Formula	Symmetry	Method	Formation enthalpy [eV/atom]
RbCuO	I4/mmm	r2SCAN+U	-1.12
CsK2P	P-3m1	r2SCAN+rVV10	-0.36